rhombohedral LaBO3 (No. 167)
functional: r²SCAN
rigidity modulus: 34 GPa
Young's modulus E: 94 GPa

LaSCl (P4/nmm)
functional: r²SCAN
rigidity modulus: 17 GPa
Young's modulus E: 46 GPa

rhombohedral ZnCdS2 (No. 155)
functional: r2SCAN+rVV10
rigidity modulus: 14 GPa
Young's modulus E: 38 GPa

monoclinic Hf23MgC12N12 (No. 6)
functional: r²SCAN
rigidity modulus: 196 GPa
Young's modulus E: 469 GPa

hexagonal Ti5ZrHf3 (No. 189)
functional: r²SCAN
rigidity modulus: 63 GPa
Young's modulus E: 156 GPa

monoclinic RuMo15W16 (No. 8)
functional: r²SCAN
rigidity modulus: 138 GPa
Young's modulus E: 359 GPa

InRh12Sb10Se13 (P3)
functional: r2SCAN+rVV10
rigidity modulus: 71 GPa
Young's modulus E: 180 GPa

AcPdIn (P-62m)
functional: GGA-PBEsol
rigidity modulus: 28 GPa
Young's modulus E: 75 GPa